Computed values

r²SCAN gives Au solute in Rh at 600 K a ΔG$_{seg}$ at grain boundaries of -0.495 eV, a segregation energy at the most favorable site of -0.773 eV and a ΔV per solute atom of 3.626 Å3.
r²SCAN+rVV10 with HSE06 band edges gives the TlAlF$_4$(001) (P4/mmm)/HfO$_2$(100) (Pca2$_1$) heterointerface a band offset VBM(TlAlF$_4$) − VBM(HfO$_2$) of 1.54 eV and a band offset CBM(TlAlF$_4$) − CBM(HfO$_2$) of 0.76 eV.
r²SCAN+rVV10 gives ScN(100) (Fm$\bar{3}$m) covered by Ba$_4$Ta$_2$O$_9$(10$\bar{1}$0) (P6$_3$/m) a work of separation of 0.51 J m⁻², a shortest interatomic distance across the interface of 2.19 angstrom and an interface dipole potential of -1.49 eV.
r²SCAN+rVV10 with HSE06 band edges predicts that Fm-3m Pb(111) on R-3m RbLuO2(0001) (remark: this method failed a lab check: a barrier's change between two metals on one substrate) has an n-SBH of 4.42 eV and a p-SBH of 0.75 eV.
r²SCAN+rVV10 predicts that Fm-3m Co2MnAl(100) on P4/nmm BiOCl(001) (remark: this method failed a lab check: work of separation) has a work of separation of 0.71 J m⁻².
r²SCAN+rVV10 predicts that Ni$_3$B(011) (Pnma) covered by LuS(100) (Fm$\bar{3}$m) has a work of separation of 2.92 J m⁻², a shortest interatomic distance across the interface of 2.41 angstrom and a contact potential difference Φ(LuS) − Φ(Ni$_3$B) of -2.35 eV.
r²SCAN+rVV10 predicts that Zr-terminated orthorhombic perovskite-type SrZrO$_3$(010) covered by Pt(111) has an equilibrium interfacial distance d$_0$ of 2.17 angstrom.
dielectric-dependent PBE0 gives amorphous Sc0.8Ta0.2O1.7 on InSb (remark: a learned potential made the glass; this method failed its lab check) a calculated E$_g$ of the dielectric of 5.775 eV.
r²SCAN+rVV10 with HSE06 band edges predicts that the ZrO$_2$(111) (Fm$\bar{3}$m)/Ge(111) (Fd$\bar{3}$m) heterointerface has a band offset VBM(ZrO$_2$) − VBM(Ge) of -3.53 eV and a band offset CBM(ZrO$_2$) − CBM(Ge) of 0.80 eV. Experimentally, the interface of Ge with ZrO2 has a valence band offset of 3.36 eV (in size, XPS) and a conduction band offset of 1.76 eV (in size, XPS).
HSE06+SOC predicts that the InGaAs (In fraction 0.4375)/InAlAs (In fraction 0.375) heterojunction, coherently strained to (001)-oriented InP has a band offset CBM(In$_{0.375}$Al$_{0.625}$As) − CBM(In$_{0.4375}$Ga$_{0.5625}$As) of 0.671 eV, a band offset VBM(In$_{0.4375}$Ga$_{0.5625}$As) − VBM(In$_{0.375}$Al$_{0.625}$As) of 0.313 eV, a calculated bandgap of In$_{0.4375}$Ga$_{0.5625}$As of 0.627 eV and a calculated bandgap of In$_{0.375}$Al$_{0.625}$As of 1.611 eV.
r²SCAN gives LaC$_2$ deposited on Si(111) an interface energy E$_{int}$ of 0.07 J m⁻².
r²SCAN+rVV10 predicts that Sc$_2$C(0001) (P$\bar{3}$m1) covered by LuMg(111) (Pm$\bar{3}$m) has a shortest interatomic distance across the interface of 3.11 angstrom and a contact potential difference Φ(LuMg) − Φ(Sc$_2$C) of -0.43 eV.
r²SCAN+rVV10 with HSE06 band edges predicts that P63/mmc Ti3Al(0001) on P-3m1 ZrSe2(0001) (remark: this method failed a lab check: a barrier's change between two metals on one substrate) has an n-SBH of 0.12 eV and a p-SBH of 0.72 eV.
a dielectric-dependent hybrid+SOC gives the KTaO$_3$/K$_{0.5}$Na$_{0.5}$NbO$_3$ heterojunction, coherently strained to (001)-oriented K$_{0.5}$Na$_{0.5}$NbO$_3$ a band offset VBM(KTaO$_3$) − VBM(K$_{0.5}$Na$_{0.5}$NbO$_3$) of -0.207 eV, a calculated bandgap of KTaO$_3$ of 3.822 eV and a calculated bandgap of K$_{0.5}$Na$_{0.5}$NbO$_3$ of 3.067 eV.
r²SCAN with HSE06 band edges predicts that Fe deposited on 6H-SiC(000$\bar{1}$) (remark: this method failed its lab check) has an n-SBH of 0.67 eV and a p-SBH of 2.24 eV.
r²SCAN+rVV10 gives monolayer GeSe on Al(110) (remark: the sheet didn't stay whole) a W$_{ad}$ (unrelaxed) of 1.298 J m⁻², a monolayer–substrate separation of 2.514 angstrom, a work function Φ of the contact of 4.096 eV and a vacuum level shift on adding the 2D layer of 0.081 eV.
r²SCAN with HSE06 band edges predicts that Sb deposited on In$_2$AsP(001) (remark: this method failed a lab check: a barrier's change between two contacts on one III–V crystal; this method failed a lab check: a barrier's change between two nitrides or other such compounds on Si or Ge) has an n-SBH of 0.15 eV and a p-SBH of 0.60 eV.
r²SCAN with HSE06 band edges gives TiC deposited on AlGaN$_2$(10$\bar{1}$0) (remark: this method failed its lab check) an n-SBH of 1.44 eV and a p-SBH of 2.74 eV.
r²SCAN+rVV10 with HSE06 band edges predicts that the K$_3$OI(110) (Pm$\bar{3}$m)/Ta$_2$O$_5$(100) (C2/c) heterointerface has a band offset VBM(K$_3$OI) − VBM(Ta$_2$O$_5$) of 3.08 eV and a band offset CBM(K$_3$OI) − CBM(Ta$_2$O$_5$) of 0.75 eV.
r²SCAN+rVV10 gives ScPtSb(110) (F$\bar{4}$3m) covered by YScO$_3$(100) (Pnma) a work of separation of 1.29 J m⁻², a shortest interatomic distance across the interface of 2.01 angstrom and an interface dipole potential of -0.39 eV.
r²SCAN+rVV10 predicts that P4/nmm LaOCl(001) on Pm-3m RuAl(100) (remark: this method missed its lab check) has a cross-plane DC dielectric constant of the film of 10.5.
r²SCAN+rVV10 with HSE06 band edges gives F-43m CdS(110) on I-42d ZnCN2(110) a band offset VBM(CdS) − VBM(ZnCN$_2$) of 0.16 eV and a band offset CBM(CdS) − CBM(ZnCN$_2$) of -2.65 eV.
r²SCAN predicts that MgY deposited on AlGaN$_2$(10$\bar{1}$0) has an interface energy E$_{int}$ of -0.84 J m⁻².
r²SCAN predicts that crystalline HfW on an a-Al$_2$O$_3$ substrate, with 2 O/nm² at the interface (remark: a learned potential made the glass) has a Φ$_m$,vac (separated metal slab) of 4.238 eV and a W$_{sep}$ (unrelaxed) of 3.343 J m⁻².
r²SCAN+rVV10 gives GeSe(100) (Pnma) covered by MgTa$_2$O$_6$(100) (P4$_2$/mnm) a work of separation of 0.29 J m⁻², a shortest interatomic distance across the interface of 2.80 angstrom and an interface dipole potential of -0.12 eV.
r²SCAN gives Ti3Y on amorphous ZrO2 (remark: a learned potential made the glass; this method failed a lab check: effective work function on HfO₂) an effective work function of 3.589 eV.
r²SCAN gives Nb$_3$In deposited on ZnTe(001) an interface energy E$_{int}$ of 0.53 J m⁻².
r²SCAN+rVV10 predicts that ZrO$_2$(210) (polar orthorhombic hafnia type) covered by Al$_3$Sc(111) has an equilibrium interfacial distance d$_0$ of 1.82 angstrom.
r²SCAN+rVV10 predicts that ZnCr$_2$O$_4$(100) (Fd$\bar{3}$m) covered by SrO(100) (Fm$\bar{3}$m) has a work of separation of 1.40 J m⁻², a shortest interatomic distance across the interface of 1.86 angstrom and an interface dipole potential of -2.33 eV.
r²SCAN+rVV10 with HSE06 band edges gives P-4m2 InGaP2(112) [zincblende (110)] on Cmcm InI(111) a band offset VBM(InGaP$_2$) − VBM(InI) of -0.34 eV and a band offset CBM(InGaP$_2$) − CBM(InI) of 0.03 eV.
r²SCAN gives Cu$_3$Ta on an a-Al$_2$O$_3$ substrate (remark: a learned potential made the glass; this method failed a lab check: effective work function on HfO₂) an effective work function of 4.019 eV.
r²SCAN+rVV10 predicts that Mg$_3$Nb$_6$O$_{11}$(11$\bar{2}$0) (P$\bar{3}$m1) covered by Sc$_2$S$_3$(001) (Fddd) has a work of separation of 1.74 J m⁻², a shortest interatomic distance across the interface of 1.88 angstrom and an interface dipole potential of 0.55 eV.